First-principles data

| compound | symmetry | system | functional | cell volume per atom [Å³/atom] |
|---|---|---|---|---|
| Al2Ni | P-3m1 | +1.5% biaxial strain in the (0001) plane | SevenNet-0 (machine-learned potential) | 14 |